First-principles data

formula, symmetry, functional, result
ordered Cu₃Sn₀.₅Ge₀.₅, Pmm2, r2SCAN, d_NN(Cu–Cu) 2.56 Å; distance between the nearest copper and germanium atoms 2.59 Å; distance between the nearest copper and tin atoms 2.67 Å
Mn₃Ni₂O₂₄P₆Ti, P1, r2SCAN+U, distance between the nearest phosphorus and oxygen atoms 1.49 Å; distance between the nearest manganese and oxygen atoms 1.86 Å; distance between the nearest titanium and oxygen atoms 1.86 Å; distance between the nearest nickel and oxygen atoms 2.01 Å
AlBaGa₃, I4mm, r2SCAN, distance between the nearest gallium and aluminum atoms 2.64 Å; distance between the nearest barium and gallium atoms 3.49 Å
CoPtRh₆, P4/mmm, r2SCAN, distance between the nearest cobalt and rhodium atoms 2.64 Å; d_NN(Rh–Rh) 2.64 Å; distance between the nearest rhodium and platinum atoms 2.69 Å
AgAuSe, Cc, r2SCAN+rVV10, distance between the nearest gold and selenium atoms 2.43 Å; distance between the nearest silver and selenium atoms 2.56 Å
CrO₅P, Cc, r2SCAN+U, distance between the nearest phosphorus and oxygen atoms 1.52 Å; distance between the nearest chromium and oxygen atoms 1.53 Å
O₁₈Sc₂Se₆Sr₃, R3̄c, r2SCAN, distance between the nearest selenium and oxygen atoms 1.67 Å; distance between the nearest scandium and oxygen atoms 2.10 Å; distance between the nearest strontium and oxygen atoms 2.58 Å
Ni₅SiY₃, Imma, r2SCAN, distance between the nearest nickel and silicon atoms 2.29 Å; distance between the nearest yttrium and nickel atoms 2.74 Å
F₇SiY, P2₁/c, r2SCAN, distance between the nearest silicon and fluorine atoms 1.69 Å; distance between the nearest yttrium and fluorine atoms 2.16 Å
Ba₂HO₁₀Ru₃, P2₁2₁2₁, r2SCAN, distance between the nearest oxygen and hydrogen atoms 0.97 Å; distance between the nearest ruthenium and oxygen atoms 1.81 Å; distance between the nearest barium and oxygen atoms 2.69 Å
Ba3LuRuIrO9, P63mc, r2SCAN, distance between the nearest ruthenium and oxygen atoms 1.93 Å; distance between the nearest iridium and oxygen atoms 1.97 Å; distance between the nearest lutetium and oxygen atoms 2.14 Å; distance between the nearest barium and oxygen atoms 2.89 Å
BCa₃I₃N₂, R32, r2SCAN+rVV10, distance between the nearest boron and nitrogen atoms 1.33 Å; distance between the nearest calcium and nitrogen atoms 2.32 Å; distance between the nearest calcium and iodine atoms 3.16 Å
BLaNi₃, Imma, r2SCAN, distance between the nearest nickel and boron atoms 2.00 Å; distance between the nearest lanthanum and boron atoms 2.98 Å
V2Ru5AlB2, P4/mbm, r2SCAN, distance between the nearest ruthenium and boron atoms 2.12 Å; distance between the nearest ruthenium and aluminum atoms 2.51 Å; distance between the nearest vanadium and boron atoms 2.54 Å
HNaS₄, P1̄, r2SCAN+rVV10, distance between the nearest hydrogen and sulfur atoms 1.35 Å; d_NN(S–S) 1.97 Å; distance between the nearest sodium and sulfur atoms 2.79 Å
InRbTe, Cmcm, r2SCAN+rVV10, d_NN(In–In) 2.93 Å; distance between the nearest indium and tellurium atoms 2.96 Å; distance between the nearest rubidium and tellurium atoms 3.61 Å
CdPd₂Sc, Fm3̄m, r2SCAN, distance between the nearest palladium and cadmium atoms 2.82 Å; distance between the nearest scandium and palladium atoms 2.82 Å
Rb2U3MoO12, C2/m, r2SCAN+U, distance between the nearest uranium and oxygen atoms 1.95 Å; distance between the nearest molybdenum and oxygen atoms 1.98 Å; distance between the nearest rubidium and oxygen atoms 3.34 Å
Ga₄NiTm, Cmcm, r2SCAN, distance between the nearest nickel and gallium atoms 2.32 Å; d_NN(Ga–Ga) 2.59 Å; distance between the nearest thulium and gallium atoms 2.85 Å
AgPt₂Te₃, P3̄m1, r2SCAN, distance between the nearest platinum and tellurium atoms 2.61 Å; distance between the nearest silver and platinum atoms 2.86 Å
Ge₅Mn₆, C2/m, r2SCAN, d_NN(Mn–Mn) 2.43 Å; distance between the nearest manganese and germanium atoms 2.47 Å
Pd₄Pt₄W, I4/mmm, r2SCAN, d_NN(Pt–Pt) 2.69 Å; distance between the nearest tungsten and platinum atoms 2.73 Å; distance between the nearest tungsten and palladium atoms 2.74 Å
CuTiZr, P4/nmm, r2SCAN, distance between the nearest titanium and copper atoms 2.63 Å; distance between the nearest zirconium and copper atoms 2.91 Å
Cl₃GeRb, P2₁/m, r2SCAN+rVV10, distance between the nearest germanium and chlorine atoms 2.31 Å; distance between the nearest rubidium and chlorine atoms 3.34 Å